| crystal | symmetry | method | states at Fermi level with spin-orbit coupling [per eV per atom] |
|---|---|---|---|
| Hf$_{4}$AuAlN$_{2}$ | P$\bar{6}$m2, #187 | r²SCAN | 0.32 |
| PdAu3Sn4 | P2/c | r²SCAN | 0.40 |